Calculated properties

crystal; space group; functional; surface energy per unit area [J m⁻²]
(011̄8) BaSc₃S₄ surface; R3̄m; r2SCAN; 0.55